Computed values

[LDA] Cu2SiO4 in I-42m: density of states within about 0.2 eV of the Fermi energy = 0.483 states/eV per atom
[r2SCAN] Sr3Al2Sn2 in Immm, #71, +4.5% biaxial strain in the (001) plane: density of states within about 0.2 eV of the Fermi energy = 0.270 states/eV per atom
[r2SCAN] Mn2CuAl in Pmmm, #47, +2.25% shear strain between [010] and [100]: density of states within about 0.2 eV of the Fermi energy = 0.608 states/eV per atom, mean Fermi velocity ⟨vF⟩ = 3.726 10⁵ m/s, spin polarisation in the vicinity of the Fermi level = -53.21 %, largest single-site spin moment (m_max) = 3.255 Bohr magnetons
[PBE+rVV10L] cobalt(II) selenide in P63/mmc, #194, +1% uniaxial strain along [0001]: density of states within about 0.2 eV of the Fermi energy = 0.927 states/eV per atom
[PBEsol] D022-TiGa3 in I4/mmm, +0.8% biaxial strain in the (100) plane: density of states within about 0.2 eV of the Fermi energy = 0.351 states/eV per atom, mean Fermi velocity ⟨vF⟩ = 5.618 10⁵ m/s, strain-induced change in total energy = 0.851 meV per atom
[PBEsol] HfZrC2 in R-3m, #166, -2.4% biaxial strain in the (0001) plane: density of states within about 0.2 eV of the Fermi energy = 0.146 states/eV per atom, strain-induced change in total energy = 24.55 meV per atom, mean in-plane normal stress in the tension-positive convention = -13.56 GPa
[PBE] RbHg4As3 in P4/mmm, #123, on the lattice of CsHg4As3: density of states within about 0.2 eV of the Fermi energy = 0.399 states/eV per atom
[PW91] HfZrN2 in P4/mmm: density of states within about 0.2 eV of the Fermi energy = 0.321 states/eV per atom, mean Fermi velocity ⟨vF⟩ = 9.784 10⁵ m/s
[PBEsol] Cs2LiInI6 in P4/mmm, #123 (remark: doubtful): density of states within about 0.2 eV of the Fermi energy = 0.153 states/eV per atom
[PBE] Hf2TiNbN4 in Cmmm, #65, -0.5% biaxial strain in the (001) plane: density of states within about 0.2 eV of the Fermi energy = 0.405 states/eV per atom
[PBEsol] VFeSi in F-43m: density of states within about 0.2 eV of the Fermi energy = 1.380 states/eV per atom, mean Fermi velocity ⟨vF⟩ = 2.234 10⁵ m/s
[PBE] B2 cobalt aluminide in Pm-3m, #221, on the lattice of CoFe: density of states within about 0.2 eV of the Fermi energy = 0.418 states/eV per atom, mean Fermi velocity ⟨vF⟩ = 2.847 10⁵ m/s, VRH shear modulus G = 116.8 GPa, E_VRH = 289.6 GPa, single-crystal elastic constant C11 = 298.8 GPa, single-crystal elastic constant C12 = 128.6 GPa [experimental value: unstrained CoAl (Pm-3m): Young's modulus = 300 GPa]
[LDA] Pt3PdSi4 in Pm, +1.5% biaxial strain in the (010) plane: density of states within about 0.2 eV of the Fermi energy = 0.246 states/eV per atom, strain-induced change in total energy = 4.272 meV per atom, mean in-plane normal stress in the tension-positive convention = 3.103 GPa
[PBEsol] V2GaN MAX phase, -2% uniaxial strain along [0001]: density of states within about 0.2 eV of the Fermi energy = 0.741 states/eV per atom, strain-induced change in total energy = 2.884 meV per atom, uniaxial normal stress (compression negative) = -4.242 GPa
[PBEsol] ZrWTi2N4 in P-3m1, #164, +4.5% shear strain between [1-100] and [11-20]: density of states within about 0.2 eV of the Fermi energy = 0.549 states/eV per atom, strain-induced change in total energy = 10.86 meV per atom, shear stress = 7.581 GPa
[PBEsol] HfTiNbN3 in I4mm, #107, +0.5% uniaxial strain along [110]: density of states within about 0.2 eV of the Fermi energy = 0.384 states/eV per atom, strain-induced change in total energy = 0.390 meV per atom, uniaxial normal stress (compression negative) = 3.023 GPa
[AM05] HfCrN2 in P-3m1: density of states within about 0.2 eV of the Fermi energy = 0.354 states/eV per atom, mean Fermi velocity ⟨vF⟩ = 3.718 10⁵ m/s, spin polarisation in the vicinity of the Fermi level = 26.60 %, largest single-site spin moment (m_max) = 2.332 Bohr magnetons
[LDA] ZrHfSi2 in Pmmn, #59: density of states within about 0.2 eV of the Fermi energy = 0.417 states/eV per atom
[SCAN] Zn3Cd3Sb4 in P-42m, #111, at 6 GPa: density of states within about 0.2 eV of the Fermi energy = 0.216 states/eV per atom
[PBE] titanium monosilicide in Cmmm, #65, +1.12% shear strain between [010] and [001]: density of states within about 0.2 eV of the Fermi energy = 0.562 states/eV per atom, mean Fermi velocity ⟨vF⟩ = 4.448 10⁵ m/s
[revPBE] GaVCGe in P3m1, #156, at 3 GPa: density of states within about 0.2 eV of the Fermi energy = 0.614 states/eV per atom, spin polarisation in the vicinity of the Fermi level = -9.41 %
[LDA] hcp copper, +2.25% biaxial strain in the (10-10) plane, other dimensions held: density of states within about 0.2 eV of the Fermi energy = 0.313 states/eV per atom, mean Fermi velocity ⟨vF⟩ = 10.04 10⁵ m/s, strain-induced change in total energy = 14.53 meV per atom, mean in-plane normal stress in the tension-positive convention = 8.754 GPa
[AM05] La2Pt3Pd3 in P-4m2 (remark: doubtful): density of states within about 0.2 eV of the Fermi energy = 0.489 states/eV per atom
[PBE] fluorite-type nickel disilicide, -1% uniaxial strain along [001]: density of states within about 0.2 eV of the Fermi energy = 0.294 states/eV per atom, mean Fermi velocity ⟨vF⟩ = 6.571 10⁵ m/s
[PBEsol] Zr2CSn MAX phase in P63/mmc: density of states within about 0.2 eV of the Fermi energy = 0.403 states/eV per atom
[PBEsol] Cu3Zn3P4 in P-43m, #215: density of states within about 0.2 eV of the Fermi energy = 0.392 states/eV per atom
[BLYP] tistarite (titanium(III) oxide) (remark: doubtful): density of states within about 0.2 eV of the Fermi energy = 0.454 states/eV per atom
[PBEsol] PdHg2Zn in Pmm2, #25, +3% biaxial strain in the (001) plane, other dimensions held: density of states within about 0.2 eV of the Fermi energy = 0.364 states/eV per atom, mean in-plane normal stress in the tension-positive convention = 5.688 GPa
[LDA] Mn3GeC in Pm-3m, #221: density of states within about 0.2 eV of the Fermi energy = 0.734 states/eV per atom, spin polarisation in the vicinity of the Fermi level = -32.37 %, largest single-site spin moment (m_max) = 1.223 Bohr magnetons
[rev-vdW-DF2] AlB4N4Sb in Cm, #8: density of states within about 0.2 eV of the Fermi energy = 0.140 states/eV per atom
[PBEsol] HVO2 in Cmcm, #63: density of states within about 0.2 eV of the Fermi energy = 0.583 states/eV per atom, spin polarisation in the vicinity of the Fermi level = 98.90 %, largest single-site spin moment (m_max) = 1.838 Bohr magnetons
[AM05] omega-titanium, at 2 GPa: density of states within about 0.2 eV of the Fermi energy = 0.965 states/eV per atom, mean Fermi velocity ⟨vF⟩ = 2.277 10⁵ m/s